With r2SCAN on r2SCAN+rVV10 geometries, we obtain for a free-standing (001) slab of polar orthorhombic (Pca21) Hf$_{0.5}$Zr$_{0.5}$O$_2$ with 6 cation layers (polar axis c, Hf and Zr in alternate planes, 1×2 cell, with 2 × (OH⁻ added on the positive face and H⁺ added on the negative face), doped with 2 La for Hf and 1 O vacancy per 53 Å² cell, dopants in the outermost cation layer at the polarization's positive face) (remark: not checked against measurements; includes a lasting rearrangement of the host) an energy to incorporate lanthanum from hexagonal La$_2$O$_3$ while expelling monoclinic HfO$_2$ of -0.785 eV per La. With r2SCAN+rVV10, we obtain for a free-standing (100) slab of polar orthorhombic (Pca21) HfO$_2$ with 6 cation layers (polar axis c, 1×2 cell, bare, doped with 1 La for Hf and 1 interstitial H per 51 Å² cell, dopants in the second cation layer) (remark: not checked against measurements; includes a lasting rearrangement of the host; includes a move of the H to the surface) a dopant solution energy (H$_2$O and hexagonal La$_2$O$_3$ consumed, monoclinic HfO$_2$ formed) of 0.223 eV per La and a change in the vacuum level difference across the slab relative to the undoped slab (surface closer to the dopants minus surface farther away) of -0.86 eV.